DFT results

SiH₂N(C(CH₃)(NCH₃))(CH₃)* → Me-amd* + SiH₂* on the Ru(0001) surface (Me-amd: N,N'-dimethylacetamidinate) was studied in r2SCAN+rVV10//rev-vdW-DF2 (remark: not checked against measurements), where its reaction energy relative to isolated adsorbed species, without coadsorbate interactions equals -0.17 eV. Within PBE0-D4//rev-vdW-DF2, gaseous GaC2H9N2 in the saturated vapor over solid Ga2(C2H7N2)2H4 (C2H7N2 has SMILES CN(C)[NH-]) (molecular crystal, space group Cc, 2 formula units per primitive cell) (remark: the same calculation in rev-vdW-DF2 missed its lab check on differences between like compounds; melting and decomposition are ignored; this method overstates metal-organics' vapor pressures, on average over tenfold) is found to have a mole fraction at T(P_vap = 1 Torr) of 9.1e-07. Within r2SCAN, C on O's site next to C on O's site in monoclinic HfO2 (P21/c) (charge 0, at a 4-fold site of O and a 3-fold site of O, C1 symmetry, atom: one of the defect's two C, with 1 C, 4 Hf and 1 O as neighbours) is found to have an on-site IFC along the stiffest principal axis (rest of the lattice fixed) of 40.5 eV/Å², a self-force constant along the middle principal axis with the rest of the lattice frozen of 25.4 eV/Å² and an on-site force constant along the softest direction (all other atoms fixed) of 10.4 eV/Å². Within r2SCAN ΔSCF, an O atom (bonded to 4 Hf at 2.08 to 2.17 Å; 4.1 Å into the monoclinic HfO2(010) from the electrode's outer plane) in a stack of monoclinic HfO2(010) between Mo(110) electrodes (remark: atoms' shifts narrowly missed their lab check; one small model of the interface; the oxide's binding energies are probably too high) is found to have an O 1s CEBE (zero at EF, scale calibrated to one measured line) of 531.50 eV. Within r2SCAN on r2SCAN+rVV10 geometries, one CO2 molecule in normal-density SiO₂ continuous random network generated by bond switching (at one cell's lowest site, centred 2.85 Å from the nearest atom of the undisturbed glass, closest contact C to O 2.87 Å) (remark: not checked against measurements; the glass is a bond-switching model) is found to have a solution energy E_sol (gas-phase reference, negative = bound) of -0.17 eV. gaseous OCHNCO (10 Pa in 100 Pa of N2) was studied in unimolecular rate theory on ωB97M-V//PBE0-D3(BJ) (remark: this method missed its lab check on main-group rates; faster routes may be missing), where its log10(k_tot/s⁻¹) for one-step unimolecular decomposition at 100 °C equals -18.6, its log10(k_tot/s⁻¹) for one-step unimolecular decomposition at 200 °C equals -11.7, its log10(k_tot/s⁻¹) for one-step unimolecular decomposition at 300 °C equals -7.3, its log10(k_tot/s⁻¹) for one-step unimolecular decomposition at 400 °C equals -4.3 and its onset temperature of one-step unimolecular decomposition, criterion k_tot = 0.01 s⁻¹ equals 510 °C. Within r2SCAN+rVV10 on rescaled rev-vdW-DF2 geometries, Pt substituting for one W atom at a depth of 1.2 Å in Si-terminated tetragonal WSi₂(112) (remark: the same calculation in rev-vdW-DF2 missed its lab check on pure metals) is found to have an E_f(Pt_W) with respect to solid Pt and W of 0.07 eV and a segregation energy ΔE_seg referenced to a like site 5.1 Å beneath the surface (negative values favour this site) of -1.09 eV. The reaction O-H* + Mo(PhEt)2 → O-Mo(PhEt)(PhEt·H)* (Mo(PhEt)2 = bis(ethylbenzene)molybdenum) at a full inhibitor layer of bis(dimethylamino)dimethylsilane (bound by SiMe2(NMe2)2 + H* → SiC4H12N* + C2H7N; 1.8 per nm²) on a-Al₂O₃ (7.2 OH/nm²) (1.11 nm² cell) was studied in r2SCAN+rVV10 (remark: not checked against measurements; a spectator ligand has slipped on or left its metal; an unconfirmed saddle; one patch of a glass that a learned potential made; the slab has a lower form), where its transition-state energy relative to the separated reactants equals 2.38 eV and its change in transition-state energy due to the inhibitor (inhibited − uninhibited, most favorable site on each) equals 2.11 eV. gaseous Ru(OAc)3 (name: tris(acetato)ruthenium) was studied in binary-encounter-Bethe (BEB) theory on Hartree-Fock orbitals with an ωB97M-V threshold (remark: not checked against measurements; its ionization threshold is unsure; Hartree-Fock's electronic state may differ from DFT's), where its total ionisation cross section σ_ion for 10 eV electrons equals 0.153 Å², its total ionisation cross section σ_ion for 12 eV electrons equals 0.368 Å², its total ionisation cross section σ_ion for 15 eV electrons equals 1.48 Å², its total ionisation cross section σ_ion for 20 eV electrons equals 5.61 Å², its total ionisation cross section σ_ion for 30 eV electrons equals 13.5 Å² and its total ionisation cross section σ_ion for 50 eV electrons equals 21.2 Å². Within r2SCAN, the Bi–C complex (Bi_{Si}–C_{Si}) in silicon (Si) (charge +1, C3v symmetry, local vibrational mode: the only one, 2-fold degenerate) is found to have a mode frequency (harmonic) of 631 cm-1, a harmonic frequency calculated in the 64-atom host supercell with one k-point of 632 cm-1 and a harmonic frequency with ¹³C substituted for ¹²C at the defect C atom of 612 cm-1. Within r2SCAN, P63mc GaN containing 2.7×10²¹ cm⁻³ of Ge_N substitutional defects (6.25% of N sites) (periodic array of neutral dopants, at the undoped r2SCAN lattice, no spin-orbit coupling) (remark: not checked against measurements; the valence band edge is ill-defined) is found to have a theoretical mean energy of the lowest minority-spin impurity band in the gap (above the valence band edge) of 0.29 eV, a theoretical bottom of the lowest minority-spin impurity band in the gap (above the valence band edge) of -0.31 eV, a theoretical top of the lowest minority-spin impurity band in the gap (above the valence band edge) of 0.70 eV, a filling of the lowest minority-spin impurity-derived band between the VBM and CBM of 100 %, a share on Ge of the lowest minority-spin impurity band in the gap of 29 % and a share of the lowest minority-spin intragap impurity band carried by the host atoms adjacent to the Ge dopant of 31 %. the gas-phase dissociative ionization e⁻ + SiH(vinyl) → Si(vinyl) + H⁺ + 2 e⁻ was studied in CCSD(T)//ωB97X-D3(BJ) (remark: not checked against measurements), where its thermochemical threshold Eth(0 K) equals 16.84 eV.